Compound	Symmetry	System	Functional	Result
Sr8Cu3In4N5	Immm	(011) surface, ending in Sr over In	r²SCAN	outward relaxation of surface Sr atoms relative to the slab center 0.04 Å
BaP2Pd2Sr(10-10)	P-3m1	outermost layer P (out of PdP), subsurface Pd (out of PdP) and BaSr	r²SCAN	outward relaxation of surface P atoms relative to the slab center -0.24 Å
Fe2Na4O5(10-2)	P2_1/c	outermost layer O, subsurface Na2FeO	r²SCAN+U	outward relaxation of surface O atoms relative to the slab center -0.29 Å
CoPu3(010)	Cmcm	outermost layer Pu, subsurface 2 Pu	r²SCAN	outward relaxation of surface Pu atoms relative to the slab center -0.16 Å
Ba2Se4V(001)	P2_1/m	outermost layer Ba, subsurface Se	r²SCAN+rVV10	outward relaxation of surface Ba atoms relative to the slab center -0.35 Å
FePd3Pt4	I4/mmm	(101) surface, ending in half a plane of Fe over Pt	r²SCAN	outward relaxation of surface Fe atoms relative to the slab center -0.27 Å
alpha-Na2O4U(010)	-	outermost layer NaO, subsurface O	r²SCAN	outward relaxation of surface O atoms relative to the slab center -0.10 Å; outward relaxation of surface Na atoms relative to the slab center -0.24 Å
CrNiP(100)	Pnma	outermost layer Cr, subsurface Ni	r²SCAN	outward relaxation of surface Cr atoms relative to the slab center -0.17 Å
BaO7P2Zn(010)	P-1	outermost layer ZnO2, subsurface O	r²SCAN	outward relaxation of surface O atoms relative to the slab center -0.11 Å; outward relaxation of surface Zn atoms relative to the slab center -0.48 Å
HfSi(111)	Cmcm	outermost layer Si, subsurface Hf	r²SCAN	outward relaxation of surface Si atoms relative to the slab center 0.12 Å
ScPtSi	Pnma	(001) surface, ending in Sc over PtSi	r²SCAN	outward relaxation of surface Sc atoms relative to the slab center -0.27 Å
Sc6Ga2CO	P4/mmm	(101) surface, ending in half a plane of Sc2O over ScGa	r²SCAN	outward relaxation of surface Sc atoms relative to the slab center -0.19 Å; outward relaxation of surface O atoms relative to the slab center -0.27 Å
AlNa3S3(100)	P2_1/c	outermost layer S, subsurface Na	r²SCAN	outward relaxation of surface S atoms relative to the slab center -0.04 Å
Er2Ge5Ru3(101)	Ibam	outermost layer Ru, subsurface Ge	r²SCAN	outward relaxation of surface Ru atoms relative to the slab center -0.30 Å
Sr5Nb4O15	P-3c1	(0001) surface, ending in Sr over 3 O	r²SCAN	outward relaxation of surface Sr atoms relative to the slab center -0.39 Å
Ni2Y(111)	Fd-3m	outermost layer half a plane of Ni, subsurface Y	r²SCAN	outward relaxation of surface Ni atoms relative to the slab center -0.27 Å
Dy3GaS6(010)	Cmc2_1	outermost layer 2 S, subsurface S	r²SCAN	outward relaxation of surface S atoms relative to the slab center 0.22 Å
dolomite-type B2MgO6Sn(10-14)	-	outermost layer 2 O, subsurface MgSnB2O2	r²SCAN	outward relaxation of surface O atoms relative to the slab center -0.01 Å
Lu5Ru2O12	C2/m	(001) surface, ending in half a plane of Ru over 2 O	r²SCAN	outward relaxation of surface Ru atoms relative to the slab center -0.79 Å
AlBa2O5Y(001)	P2_1/c	outermost layer O, subsurface O and Ba	r²SCAN	outward relaxation of surface O atoms relative to the slab center -0.37 Å
Ni7PdSi8(010)	P-1	outermost layer Ni, subsurface Si and Ni	r²SCAN	outward relaxation of surface Ni atoms relative to the slab center -0.13 Å
La3N6Ta2(103)	I4/mmm	outermost layer La, subsurface 2 N	r²SCAN	outward relaxation of surface La atoms relative to the slab center -0.17 Å
α-NbPt3(010)	-	outermost layer half a plane of Pt, subsurface NbPt	r²SCAN	outward relaxation of surface Pt atoms relative to the slab center -0.19 Å
AuIn4S3	Pmmn	(100) surface, ending in AuIn4S3 over AuIn4S3	r²SCAN+rVV10	outward relaxation of surface Au atoms relative to the slab center -0.02 Å; outward relaxation of surface In atoms relative to the slab center -0.08 Å; outward relaxation of surface S atoms relative to the slab center 0.11 Å